RbPbIO6 (space group P6322), (0001) surface, ending in half a plane of Rb over 3 O, from the bulk band edges by HSE06 => conduction band minimum below the vacuum level 3.11 eV
orthorhombic ScNbO$_4$ (scandium niobate) (space group #30), $\mathrm{H_{i}}$ by DD-RSH-CAM => (1+/0) donor level above the valence band 4.71 eV, donor ionization energy (1+/0) 1.20 eV
orthorhombic BiBaO$_2$I(110) surface (space group #63), outermost layer Ba, subsurface I, from the bulk band edges by HSE06 => conduction band minimum below the vacuum level 1.00 eV
Mg2GaSbN4 (space group Pmn21), Si on Sb's site by HSE06 (remark: further charges may be stable) => (1+/0) donor level above the valence band 0.14 eV, donor ionization energy (1+/0) 2.50 eV, acceptor ionization energy (0/1−) 0.89 eV, (0/1−) acceptor level below the conduction band 1.76 eV
triclinic magnesium vanadium nitride (Mg$_4$VN$_4$) (space group #2), (221) face, outermost layer N, subsurface MgVN by r²SCAN => surface energy per unit area 0.87 J/m2
tetragonal zirconium niobium oxide (ZrNbO$_4$) (space group #109), (101) face, outermost layer half a layer of Nb, subsurface O and NbO$_2$ by r²SCAN => vacuum work function 3.60 eV
orthorhombic lanthanum aluminum oxide (La$_2$Al$_4$O$_9$) (space group #55), (100) face, outermost layer La (out of LaAlO$_2$), subsurface AlO$_2$ (out of LaAlO$_2$) and 2 O, from the bulk band edges by HSE06 => VBM depth below vacuum 3.68 eV
Ag2F5 (space group P-1), neutral F vacancy, site 2i at 0.47 0.57 0.88, F-rich by r²SCAN => formation energy E$_f$ 1.70 eV
FeSi-type ZrSb(110) surface, outermost layer Sb, subsurface ZrSb by r²SCAN => outward displacement of the outermost Sb atoms relative to the slab centre 0.01 Å
olivine-type calcium thiosilicate, $\mathrm{Si_{i}}$ by r2SCAN with HSE06 band edges => unpaired-electron count n$_{unp}$ at a net charge of +4 0.00, unpaired-electron count n$_{unp}$ at a net charge of +2 0.00, unpaired-electron count n$_{unp}$ at a net charge of +1 1, unpaired-electron count n$_{unp}$ at a net charge of 0 0.00, unpaired-electron count n$_{unp}$ at a net charge of -1 1, unpaired-electron count n$_{unp}$ at a net charge of -2 0.00
rutile stannic oxide, $\mathrm{Ga_{Sn}}$-$\mathrm{N_{O}}$ by PBE0 (remark: Ga_Sn–N_O(+3) has rearranged away from the named sites; N_O(+4) may not be converged; the host may rearrange around N_O(+4)) => complex binding energy (energy released on pairing) for $\mathrm{Ga_{Sn}}$[1−] + $\mathrm{N_{O}}$[4+] → ($\mathrm{Ga_{Sn}}$-$\mathrm{N_{O}}$)[3+] 3.90 eV
orthorhombic copper tin iridium sulfide (CuSnIrS$_4$) (space group #74), (101) face, outermost layer Cu, subsurface 2 S, from the bulk band edges by HSE06 => VBM depth below vacuum 6.43 eV
triclinic copper vanadium oxide (CuV$_3$O$_8$) (space group #2), (10$\bar{2}$) face, outermost layer O, subsurface O by r²SCAN => vacuum work function 6.43 eV
m-zirconium dioxide, $\mathrm{V_{Zr}}$ by HSE06 (remark: the host may rearrange around v_Zr(-1); v_Zr can rearrange into a lower defect) => metastable (1−/2−) double acceptor level above the valence band 2.06 eV, metastable (1−/2−) double acceptor level below the conduction band 3.15 eV
tetragonal intermetallic RhIr$_3$(112) surface (space group #139), outermost layer RhIr$_3$, subsurface RhIr$_3$ by r²SCAN => vacuum work function 5.43 eV
In2Cr3O8 (space group C2/m) by r²SCAN => volume 11.1 Å³/atom